Calculated properties

DD-r²SCAN run on monoclinic HfO₂, Ag-on-Hf substitution, net spin 1 μB at charge -2 and 0 μB at charge -3 (remark: such values missed their lab check) finished: emission linewidth at 0 K for electron capture by the -2 charge state = 0.49 eV
DD-r²SCAN run on beta-Si3N4 (space group P63/m), Pt on Si's site, net spin 1 μB at charge -3 and 0 μB at charge -4 (remark: an unsure charge correction; such values missed their lab check) finished: emission linewidth at 0 K for electron capture by the -3 charge state = 0.48 eV, emission linewidth at 0 K for hole capture by the -4 charge state = 0.48 eV
HISS run on 4H-SiC (space group P63mc), Ag on Si's site, on the hexagonal site of Si, net spin 1 μB at charge -2 and 0 μB at charge -3, in a metastable form at charge -3 (remark: such values missed their lab check) finished: emission linewidth at 0 K for electron capture by the -2 charge state = 0.37 eV, emission linewidth at 0 K for hole capture by the -3 charge state = 0.37 eV